Computed values

Crystal & Space group & Theory & Mass density [g cm⁻³] & Nearest-neighbor distance averaged over all atoms [angstrom] & a-axis lattice constant [angstrom] & Unit cell dimension c [angstrom] & Average nearest-neighbor distance around Ir (CN = 12) [angstrom] & Average nearest-neighbor distance around Ni (CN = 12) [angstrom] \\
\hline
Co$_2$Ni$_5$Ir & I4/mmm, no. 139 & r²SCAN & 11.11 & 2.491 & 4.982 & 7.268 & 2.517 & 2.517 \\